bare (100)-oriented germanium surface with asymmetric dimers in a primitive (2×2) pattern, Si atom (bonded to 3 H and N; one of 3 alike) of intact adsorbed trisilylamine, coverage = 0.78/nm2 | r2SCAN on r2SCAN+rVV10 geometries (remark: at best metastable, as a reacted form is lower) | ground-state QTAIM charge of Si: 2.71 e | Bader charge on Si in the core-hole state, including the charge of the hole: 1.91 e | Bader electrons gained by the adsorbate upon core-hole creation (overestimates the charge transfer): 0.27 | spread of the Si 2p3/2 initial-state shifts across like atoms (highest minus lowest): 0.09 eV
a single Co adatom on bare rutile TiO2(110) | PBEsol (remark: the same calculation in r2SCAN+rVV10 missed its lab check on metal adatoms; the adatom is metastable, as it's lower once it enters or rearranges the surface; depends on the slab's thickness) | adatom adsorption energy E$_{ads}$ (gas-phase atom as zero, negative if bound): -3.326 eV
Ru(0001), with a full layer of H in fcc hollows, Si atom (in a molecule with no bond to the surface; bonded to 2 N and 2 C) of intact adsorbed SiMe2(NMe2)2, coverage 0.99 per nm² | r2SCAN on r2SCAN+rVV10 geometries (remark: at best metastable, as a reacted form is lower; the hole is probably overscreened in this small cell) | Bader charge on Si in the core-hole state, including the charge of the hole: 2.44 e | Bader electrons gained by the adsorbate upon core-hole creation (overestimates the charge transfer): 0.27
amorphous InZnO_x (In/Zn = 1/5), O atom (bonded to 4 Zn; 2.98 Å from the defect) (the lower in shift of 2 such) at interstitial H (charge -1; as a hydroxyl; nearest metals Zn at 2.3 Å, Zn at 2.5 Å, Zn at 2.5 Å, Zn at 2.5 Å and In at 2.8 Å) | r²SCAN (remark: not checked against measurements; a learned potential made the glass; it may ionize in a larger cell; metals trap two of the electrons, and in HSE06 such forms are almost never as stable as charge +1; includes a lasting rearrangement of the glass; without the cell's charged background, about 0.2 eV higher per unit of positive charge; with the core hole its sign may differ) | O 1s BE shift (initial state only) vs. mean O BE of the defect-free film: -0.20 eV | O 1s BE shift (initial state only, same atom, defective minus pristine): -0.17 eV
hydroxylated monoclinic ZrO$_{2}$(001) surface (7.5 bridging OH/nm²), surface O atom (bonded to H and 2 Zr, and to Hf of the adsorbate; level with the adsorbate-free surface's top heavy atom) beside the adsorbed product of the step O-H* + Hf(NMe2)4 → O-Hf(NMe2)3* + HNMe2, coverage = 0.93/nm2 | r2SCAN+rVV10 (remark: the product may have lower forms) | O-H bond distance: 0.96 Å | min. O-Zr bond distance: 2.18 Å | longest O–Zr bond length: 2.39 Å | O–Hf(ads) bond length: 2.20 Å
the reaction CH2C(C)CH2* → CH2C(C)CH* + H* on Al-terminated D023-ZrAl3(110) | rev-vdW-DF2 | length of the breaking C-H bond in the transition state: 1.54 Å | TS imaginary mode frequency with a frozen slab (absolute value): 769 cm⁻¹ | net atomic Bader charges summed over the adsorbate in the transition state: -3.64 e | zero-point energy correction to the forward activation energy: -0.15 eV
SiHCl$_{3}$ on amorphous Al$_{2}$O$_{3}$ (7.2 F per nm²), molecular adsorption, coverage 0.90 nm⁻² | r2SCAN+rVV10 (remark: not checked against measurements; one small patch, and a learned potential made the glass; the surface is metastable, as it has a lower form; at best metastable, as a reacted form is lower in r2SCAN+rVV10) | adsorption energy, defined as E(adsorbate/surface) − E(surface) − E(free adsorbate): -0.71 eV
monoclinic (P21/c) HfO2 with La on 6.25% of the cation sites, compensating vacancies on 1.56% of the O sites and uncompensated vacancies on 3.12% of the O sites, stress-free, one quasi-random Hf30La2O61 cell | LDA (remark: not checked against measurements) | theoretical E$_{g}$ (counting any defect levels): 0.3 eV
amorphous In-Ga-Zn oxide (In:Ga:Zn = 1:4:1), O atom (bonded to 3 Ga; 2.69 Å from the defect) at an O vacancy holding one H (charge -1; as H on metal; the missing O was bonded to 1 In and 2 Ga; nearest metals In at 1.7 Å, Ga at 1.9 Å, Ga at 1.9 Å, Ga at 3.2 Å and Ga at 3.6 Å) | LAK on r2SCAN geometries (remark: such values missed their lab check; a learned potential made the glass; metals trap two of the electrons, and in HSE06 such forms are almost never as stable as charge +1) | ¹⁷O quadrupolar coupling constant C_Q: 5.42 MHz
substitutional N on an O site with added F near the amorphous HfO$_{2}$/amorphous In$_{2}$O$_{3}$ interface, 2.3 Å into the a-In$_{2}$O$_{3}$ from interface 1 | HISS (remark: one site in one model; includes a wider rearrangement of the stack; its depth differs with its charge; an unsure charge correction; not checked against measurements) | binding energy with respect to atomic F (positive = exothermic binding), q = +6 → +6: 4.35 eV
amorphous InGaO_x (In/Ga = 1/1), H atom (of a hydroxyl; nearest O at 1.014 and 1.57 Å; its O has Ga at 1.87 Å (which has 4 O), Ga at 1.88 Å (4 O)) at interstitial H (charge +1; as a hydroxyl; nearest metals Ga at 2.3 Å, Ga at 2.4 Å, Ga at 2.7 Å, Ga at 2.8 Å and In at 2.9 Å) | LAK on r2SCAN geometries (remark: such values missed their lab check, which had only other elements; a learned potential made the glass) | nuclear quadrupole coupling constant C_Q of ²H: 0.158 MHz | EFG asymmetry parameter η: 0.19
Sn substituting for Cu at the Σ5 (310)[001] symmetric tilt grain boundary in θ-CuAl2, 2.2 solute atoms per nm² | r2SCAN + Landauer transport (remark: this method missed its lab check on pure metals' clean boundaries; may include another fault beside the boundary; the solute changed the boundary's structure; may not be converged) | solute contribution to the specific grain boundary resistance: 0.151 fΩ m² | specific resistance: 0.654 fΩ m² | mean electron reflectivity: 37.7 % | G/A (Landauer): 0.5761 ×10¹⁵ S/m²
substitutional C on an O site with added H near the amorphous Al$_{2}$O$_{3}$/amorphous In$_{3}$GaZn$_{2}$O$_{8}$ interface, 0.3 Å into the a-Al$_{2}$O$_{3}$ from interface 1 | HISS (remark: one site in one model; a metastable level in HSE06; the glass itself may hold the carrier; includes a wider rearrangement of the stack; its depth differs with its charge; the same calculation in HSE06 missed its lab check) | (+2/+1) charge transition level above the a-In$_{3}$GaZn$_{2}$O$_{8}$ VBM: 2.66 eV
reaction Ir(cod)(Cp)* → Ir(Cp)* + cod* on Ir(111) precovered with 5.6 CO per nm², 1.61 nm² cell, cod: 1,5-cyclooctadiene | optB88-vdW//rev-vdW-DF2 (remark: the same calculation in rev-vdW-DF2 missed its lab check on clean surfaces' barriers; the barrier may be too high, as the path starts above the reactants' lowest state; DFT didn't follow the whole path; the clean surface's value is doubtful) | ΔE$_{a}$,app (covered − clean), with gas-phase reference states: 0.26 eV
silicon (Si), substitutional Zn dopant complexed with the Cr interstitial, charge +1, spin 3/2, about C3v symmetry, nucleus: Cr with 1 Zn at 2.45 Å and 9 Si at 2.57 to 2.87 Å, part of the defect and with the most spin | PBEsol on HSE06 geometries (remark: not checked against measurements; may be spin-contaminated) | ⁵³Cr quadrupole coupling constant: 4.11 MHz
magnesia (MgO), B-for-Mg substitution complexed with a Ti-for-Mg substitution, charge +1, spin 1, about C1 symmetry, nucleus: O with 5 Mg at 2.08 to 2.12 Å and 1 Ti at 2.18 Å, 2.18 Å from the atom with the most spin | r2SCAN on HSE06 geometries (remark: in a test radical the isotropic part was over 25% off the all-electron value) | Fermi contact hyperfine coupling a$_{iso}$ of ¹⁷O: -3.15 MHz | electron–nuclear dipolar coupling constant T for ¹⁷O (A∥ = A$_{iso}$ + 2T): -2.56 MHz
the reaction Co(CO)4* → Co(CO)3* + CO* on Co/Si-terminated CoSi(100) precovered with 13.7 Si per nm², 1.17 nm² cell | harmonic transition-state theory on optB88-vdW//rev-vdW-DF2 (remark: the same calculation in rev-vdW-DF2 missed its lab check on clean surfaces' barriers; the surface itself rearranges; the saddle has no imaginary mode on a rigid slab; may be too fast, as any rise to the separated fragments isn't counted) | log10 of the rate constant of the forward reaction in s⁻¹ at 200 °C: 10.3 | log10 of the rate constant of the forward reaction in s⁻¹ at 300 °C: 10.8 | log10 of the rate constant of the forward reaction in s⁻¹ at 400 °C: 11.0
α-cristobalite SiO$_{2}$(101) with a single-silanol density of 4.9 nm⁻², band of the Si-O stretch of O bonded to Si and Zn (one mode per cell) at the reacting site after the step Zn-O-H* + HfCl4 → Zn-O-HfCl3* + HCl (earlier: ZnMe2 binds at O-H and loses Me as CH4, then H2O replaces the grafted group's Me with OH, releasing CH4), 1.6 nm² supercell | r2SCAN+rVV10 (remark: not checked against measurements; the product may have lower forms) | IR band intensity per simulation cell (electric field along the surface normal): 140 km/mol
Zn at the Σ19 (331) symmetric tilt grain boundary about [1$\bar{1}$0] in fcc Cu, solute coverage 0.9 atoms/nm² | r²SCAN (remark: this method missed its lab check) | solute segregation energy from its most stable site in bulk Cu to the most favourable segregation site (negative for exothermic segregation): -0.08 eV
Zn substituting for Al at the Σ3 (111)[1-10] symmetric tilt grain boundary in CsCl-type RuAl, substituting on the most open Al site, one solute atom per 0.62 nm² | r²SCAN (remark: not checked against measurements) | segregation energy from substitutional solution in the RuAl bulk (negative when the solute is bound): -0.70 eV
substitutional Ga at a top-layer Al site of the Al-terminated NiAl(100) surface | RPBE on rescaled rev-vdW-DF2 geometries (remark: the same calculation in rev-vdW-DF2 missed its lab check on pure metals) | ΔE$_{seg}$ (this site minus the equivalent site at 5.7 Å depth): -0.51 eV
a bilayer of GaSe-type Ga2SeTe (Te-Ga-Ga-Se from the bottom) on SnSe2 in AbC BccB stacking, sites lettered from the bottom, anions in capitals, strained to a common lattice | optB86b-vdW (remark: not checked against measurements; rough, as the gap is nearly or fully closed) | valence band maximum with respect to the top-surface vacuum level: -5.369 eV | conduction band edge E$_{c}$ relative to the vacuum level on the upper side: -5.400 eV
clean Al(111), ordered monolayer of the alkyne C8H6 (R-C≡CH → RCC* + ½ H2, R = phenyl), grafting density 4.84 molecules/nm², 2 per simulation cell | rev-vdW-DF2 (remark: this kind of calculation missed its lab check) | molecular layer thickness, taken as the vertical distance from the uncoated surface's top atom to the layer's top atom, H not counted: 7.2 Å
monoclinic hafnia (P2$_{1}$/c), Nb-for-Hf substitution complexed with the N interstitial, charge +1, spin 1/2, about C1 symmetry, nucleus: Nb with 7 O at 1.98 to 2.29 Å and 1 N at 2.09 Å, part of the defect, 2.09 Å from the atom with the most spin | PBEsol on HSE06 geometries (remark: this charge is never the stable one) | integrated spin magnetization in the atom's Voronoi volume: -0.015 electrons